Computed values

Within GGA-PBEsol, VFe4Pt5 [No. 123] is found to have a density of states within about 0.2 eV of the Fermi energy of 0.687 states/eV per atom, a DOS spin polarization near EF of -13.90 %, a Voigt–Reuss–Hill shear modulus of 117.5 GPa, a polycrystalline Young's modulus (Hill) of 302.3 GPa, an elastic stiffness c11 of 454.2 GPa and an elastic stiffness c12 of 84.61 GPa.

V6MoMn [P4/mmm] was studied in r²SCAN+rVV10, where its density of states within about 0.4 eV of the Fermi energy equals 1.187 states/eV per atom.